Computed values

According to r2SCAN+SOC, GaCdAg6 (P4/mmm) has an E_f of -0.01 eV/atom.